Computed values

Task: estimate the r2SCAN result for the C-F pair (interstitial C and F on Cu's site) in Cu (Fm-3m) (108-site supercell) (remark: not checked against measurements).
Answer: binding energy (of the most stable configuration found, positive if they attract) 0.240 eV